Computed values

Calculations on Mo-site Cl in the (112)[1-10] symmetric tilt GB of MoSi₂ (C11b) (1.22 solute atoms per nm²) with PBEsol (remark: not checked against measurements) yield a segregation energy from the same sort of site in bulk MoSi2 (negative if bound) (most stable site) of -1.95 eV.